- SnCd₂S₂Se (space group Imm2, #44): DFT-LDA volume per atom 21 A^3/atom
- GaAl3N4 (space group P3m1): r2SCAN meta-GGA mh* (harmonic average over directions) 0.709 mₑ
- ordered Ta₀.₅Nb₀.₅C (space group P4/mmm, #123), P = 10 GPa: DFT-LDA calculated band-gap energy 0.0 eV
- MnHgSe₂ (space group R3m, #160): DFT (PBE) largest on-site spin moment 4.217 Bohr magnetons
- ordered Sn₁.₅Ge₁.₅As₄ (space group R3, #146), ε_[0001] = -1%, uniaxial: DFT (PBE) volume per atom 26 A^3/atom
- ordered MoSe₀.₅Te₁.₅, freestanding sheet, uniaxially strained by +1% along a shortest lattice vector: Stillinger-Weber (force field) total energy per atom referenced to zero strain 0.917 meV/atom, in-plane uniaxial stress (+ tensile, − compressive) 0.825 N/m
- SnAuAg₂ (space group P3m1, #156), +1.5% biaxial strain in (0001), no Poisson relaxation: r²SCAN+D3(BJ) (remark: doubtful) DOS within ~0.2 eV of EF 0.303 states/eV per atom
- ordered Ga₀.₅Al₀.₅As₀.₅Sb₀.₅ (space group R3m, #160), biaxially strained by +1.6% in the (0001) plane: PET-OMat-S (machine-learned potential) volume per atom 28 A^3/atom
- TaAl12 (space group Im-3): r2SCAN meta-GGA DOS within ~0.4 eV of EF 0.445 states/eV per atom
- AlLuO3 (space group P3m1): DFT (PBE) volume per atom 12 A^3/atom
- zincblende GaSb (space group F4̄3m, #216), +1.6% [001] uniaxial strain, lateral dimensions fixed: DFT (PBEsol) total energy per atom referenced to zero strain 1.457 meV/atom, longitudinal stress in uniaxial tension (+) or compression (−) 1.204 GPa
- Nb2C (space group P-3m1): DFT (PBE) DOS within ~0.2 eV of EF 0.464 states/eV per atom, average electron speed at the Fermi level 3.010 10⁵ m/s